We ran r2SCAN's bands fitted to HSE06's (with spin-orbit coupling) on 2H-gallium phosphide and found that its electronic band gap used (HSE06 hybrid functional, spin-orbit effects included) is 2.17 eV.

We ran r2SCAN, from the optical spectrum on MnAl3 [I4/mmm] and found that its free-carrier plasma frequency ω_p is 3.99 eV.

When intermetallic HfPtSn [F-43m, #216] is calculated with an optimally tuned hybrid (PBE-based, with a spin-orbit correction), the calculated smallest vertical gap minus fundamental gap at the optimally tuned hybrid level is 1.24 eV.

We ran DFT (r2SCAN) on ZrCoBi [F-43m] and found that its magnetic moment is 0.00 μB/atom.